crystal, space group, system, functional, remark, result, experiment
InAl3PAs3, P3m1, "(11-20) surface, 6.1 Å film", DFT (PBEsol), -, ionization potential (IP) 5.43 eV, -
hexagonal ScAgGa, "P6₃/mmc, No. 194", "Ta-for-Sc substitution, 1 in 12", r2SCAN meta-GGA, -, DOS near E_F (about ±0.4 eV) 0.501 states/eV per atom, -
SrCaRhGa, R3m, -, PET-OMAD-S (machine-learned potential), without LO-TO splitting, highest Γ-point phonon frequency 237 1/cm, -
cubic VCrFe₂(110) surface, "F4̄3m, No. 216", 6.0 Å film, AM05, doubtful, DOS near E_F (about ±0.2 eV) 1.037 states/eV per atom; DOS spin polarization near E_F 2.00 %; highest spin magnetic moment among all atomic sites 2.021 μ_B, -
Al2VO5, Cmcm, "(001) surface, 14.3 Å film", DFT (PBEsol), -, DOS near E_F (about ±0.2 eV) 0.220 states/eV per atom; DOS spin polarization near E_F 100 %; highest spin magnetic moment among all atomic sites 0.982 μ_B, -
monoclinic rubidium hexatitanate, "C2/m, No. 12", "neutral Ti monovacancy (site 2 of 3), 42-atom cell", r²SCAN+D3(BJ), -, calculated maximum gap around the Fermi energy 1.372 eV; calculated energy gap between occupied and unoccupied states 0.720 eV, -
In4NPAs2, Pm, -, r2SCAN meta-GGA, -, a-axis lattice constant 6.682 Å; b-axis lattice constant 4.064 Å; c 7.091 Å, -
monoclinic Ta₂W₂MoS₁₀, "Cm, No. 8", "free-standing 2D crystal, 1 layer", optB88-vdW, -, calculated min. direct gap 0.360 eV, -
Ti2MnPd3Cd2, Fmmm, -, PET-OMat-S (machine-learned potential), -, Debye temperature from elastic constants 250.1 K, -
Ni3In, Pm-3m, "Sc substituting for Ni, 1 in 24", DFT (PBEsol), -, substitution energy -0.94 eV, -
monoclinic CdHgZn₆Te₇Se, "Cm, No. 8", -, r2SCAN meta-GGA, -, m_e* 0.10 m₀, -
monoclinic IrBiSe, "P2₁/c, No. 14", -, DFT-LDA, -, DOS near E_F (about ±0.4 eV) 0.190 states/eV per atom, -
tetragonal Ga₂SiSe, "I4̄2d, No. 122", -, DFT (PBEsol), -, elastic constant C13 44.88 GPa; elastic constant C33 96.26 GPa; elastic constant C44 43.23 GPa; Poisson's ratio from the Hill-averaged bulk and shear moduli 0.266; longitudinal sound velocity v_l (polycrystalline) 4.916 km s⁻¹; transverse elastic wave velocity in the polycrystal 2.777 km s⁻¹, -
hexagonal Hf₃Pd₂In₃(101̄0) surface, "P6̄2m, No. 189", 19.3 Å film, r2SCAN meta-GGA, -, DOS near E_F (about ±0.2 eV) 0.615 states/eV per atom, -
ScAuCuGa, F-43m, -, vdW-DF2, -, DOS near E_F (about ±0.4 eV) 0.444 states/eV per atom, -
monoclinic ZrCl₂I₂, "P2/c, No. 13", "Se-for-Cl substitution, 1 in 12", r²SCAN+rVV10, -, calculated maximum gap around the Fermi energy 1.434 eV; calculated energy gap between occupied and unoccupied states 0.713 eV, -
tetragonal Hf₂NbCN₂, "I4mm, No. 107", -, r2SCAN meta-GGA, -, DOS near E_F (about ±0.2 eV) 0.292 states/eV per atom, -
rhombohedral AlBiS₂(112̄0) surface, "R3̄m, No. 166", 7.0 Å film, r²SCAN+SOC, -, E_vac − E_CBM 4.85 eV, -
orthorhombic La₂NiGa₈, "Cmmm, No. 65", "Sc-for-La substitution, 1 in 6", HSE06 hybrid DFT, -, substitution energy 0.23 eV, -
ScCuO₂, -, "thin film exposing the (112̄0) face, about 10 Å thick", HSEsol, -, calculated E_gap 3.57 eV, -
tetragonal Y₂PdPtGa₄Al₈, "I4/mmm, No. 139", -, MACE-MPA-0 (machine-learned potential), -, B_0 93 GPa, -
zircon-type hafnium silicate, -, "K-for-Hf substitution, 1 in 8", DD-r²SCANH, -, calculated maximum gap around the Fermi energy 6.539 eV; calculated energy gap between occupied and unoccupied states 0.000 eV; net μ_spin per cell 3 μ_B; highest spin magnetic moment among all atomic sites 0.315 μ_B, undoped HfSiO4 (amorphous): band gap 6.0 eV
monoclinic MnAuO₃, "P2₁/m, No. 11", "neutral H interstitial, 30-atom cell", r2SCAN meta-GGA, not the ground state, net μ_spin per cell 25 μ_B; highest spin magnetic moment among all atomic sites 3.715 μ_B, -
monoclinic Ta₃Nb₂W₅(110) surface, "P2/m, No. 10", 9.5 Å film, optPBE-vdW, -, WF 4.17 eV, -
chalcopyrite silver gallium selenide, "I4̄2d, No. 122", "Al-for-Ga substitution, 1 in 8", r²SCAN+rVV10+SOC, -, calculated maximum gap around the Fermi energy 0.876 eV; calculated energy gap between occupied and unoccupied states 0.876 eV, "undoped AgGaSe2 (chalcopyrite, I-42d): band gap 1.8 eV (298 K, direct)"
rhombohedral HfZr₄Ti₂N₇, "R3m, No. 160", "C-for-N substitution (site 2 of 7), 14.3% C", SOGGA11, -, DOS near E_F (about ±0.4 eV) 0.346 states/eV per atom, -
Ti4WIn3, P4/mmm, "neutral W vacancy, 32-atom cell, from the pure elements", SCAN+rVV10, doubtful: it includes the strain energy of another functional's geometry, formation enthalpy 2.07 eV, -
RuCo2CuAl4, C2/m, "Mn substituting for Co, 1 in 8", DFT (PBEsol), -, substitution energy 0.95 eV, -
CrIr7, Fm-3m, "Pt substituting for Ir (next to 12 Ir), 1 in 28", HSE06 hybrid DFT, doubtful, net μ_spin per cell 7.613 μ_B, -
monoclinic In₂Ga₃AlAs₆, "P2, No. 3", "neutral In monovacancy, 24-atom cell, from the pure elements", optB86b-vdW, doubtful: it includes the strain energy of another functional's geometry, formation enthalpy 2.83 eV, -
monoclinic ZrPt₂Se₄Te₂, "Cm, No. 8", "free-standing 2D crystal, 1 layer", r²SCAN+rVV10+SOC, doubtful, ionization potential (IP) 4.91 eV, -
B20 nickel monosilicide, "P2₁3, No. 198", "Zn-for-Si substitution, 1 in 16", r²SCAN+rVV10, "doubtful: the average over energy may be far from the value at the Fermi level itself, and can even change the other way", DOS near E_F (about ±0.4 eV) 0.289 states/eV per atom, -